According to r2SCAN+rVV10, the etch step (*Si)3Si• + HCl(g) → (*Si)3SiCl + H(g) (the dangling bond taking Cl from HCl) on Si(111) terminated with one F per outermost Si atom (1.15 nm² cell) (remark: not checked against measurements) has an E_ads before reaction (negative = bound) of -0.24 eV, a ΔE_r from isolated reactants to desorbed products of 0.38 eV, a ΔE_rxn (separated reactants → adsorbed products, before desorption) of 0.35 eV and an E_des of the gaseous product of 0.02 eV. According to RPBE//r2SCAN+rVV10, the etch step (*N)2(*NH)Si(NH2) + H2O(g) → (*N)2Si(NH2)(OH)···*NH2 (H2O adding across the Si-N back bond (to *NH)) on (0001) surface of β-Si3N4 with 6.0 NH2 nm⁻² and 6.0 NH nm⁻² (1.50 nm² cell) (remark: not checked against measurements) has an E_ads before reaction (negative = bound) of -0.13 eV and a reaction energy from the separated reactants to the product of 1.69 eV. At the r2SCAN+rVV10 level, the reaction O-Sn(NMe2)3* + OH → O-Sn(NMe2)2(OH)* + NMe2 (ligand's substitution by a radical; following O-H* + Sn(NMe2)4 → O-Sn(NMe2)3* + HNMe2; the grafted Sn is bonded to one O of the surface) on α-cristobalite SiO2(101) with 4.9 single silanols per nm² (1.63 nm² cell) (remark: not checked against measurements; an electron probably moves on adsorption; the surface has already gained unpaired spins) shows an E_ads before reaction (negative = bound) of -2.25 eV. According to r2SCAN+rVV10, the etch step (*C)3SiF + HF(g) → (*C)2SiF2 + *CH (HF breaking the Si-C back bond) on fluorine-terminated 4H-SiC(0001) with one Si-F bond per top-layer Si atom (0.98 nm² cell) (remark: not checked against measurements; on the hexagonally stacked one of this polytype's two terraces) has an adsorption energy E_ads before reaction (negative = exothermic) of -0.10 eV and a reaction energy from separated reactants to product of 1.08 eV. According to rev-vdW-DF2//r2SCAN+rVV10, the ligand transfer Cl* + CH3COOH → CH3COO* + HCl, which hands CH3COO to a top Hf atom (originally bonded to 4 O and 3 Cl) on chlorinated monoclinic HfO2(-111), with 9.2 Cl per nm² (1.31 nm² cell) (remark: not checked against measurements; includes the strain of a crowded layer) has an E_ads before reaction (negative = bound) of -0.55 eV and a reaction energy from the separated reactants to the separated products, in the surface's lowest form found of -0.62 eV. At the rev-vdW-DF2//r2SCAN+rVV10 level, the etch step CCl4(g) → CCl3 (on 1 Ga and 1 O) + Cl (on 2 Zn) (CCl4 breaking its C-Cl bond) on pristine amorphous InGaZnO4 surface (1.16 nm² cell) (remark: not checked against measurements; one patch of a glass that a learned potential made) shows an E_ads before reaction (negative = bound) of -0.79 eV and a reaction energy from the separated reactants to the product of -2.60 eV. At the HSE06-D3(BJ)//r2SCAN+rVV10 level, the reaction Si3H8(g) + H* → Si2H5* + SiH4(g) (exchange with a surface group; the molecule's Si atom gives one of its own H atoms to the leaving group, and takes the surface's) at a surface Ge atom on hydrogen-terminated Ge(111) surface (1.25 nm² cell) (remark: not checked against measurements) shows an E_ads before reaction (negative = bound) of -0.50 eV, a reaction energy after desorption of the gaseous product, relative to the separated reactants of -0.65 eV, a ΔE_rxn from the separated reactants to the adsorbed products, prior to desorption of -0.92 eV and a product desorption energy of 0.27 eV. At the rev-vdW-DF2//r2SCAN+rVV10 level, the reaction GeH4(g) → GeH3* + H* (dissociative adsorption) at two bonded surface atoms (bare Ge and bare Ge) on otherwise H-covered Si(110) (1.25 nm² cell) (remark: not checked against measurements) shows an E_ads before reaction (negative = bound) of -0.30 eV and a reaction energy relative to the separated reactants of -1.55 eV.